Simulation summary

compound & symmetry & system & method & remark & total spin magnetic moment of the cell [Bohr magnetons] \\
\hline
monoclinic Zn$_{2}$SrF$_{6}$ & C2/m, monoclinic & neutral vacancy on the Zn sublattice (VZn), 36-atom supercell & BEEF-vdW & doubtful & 1.999 \\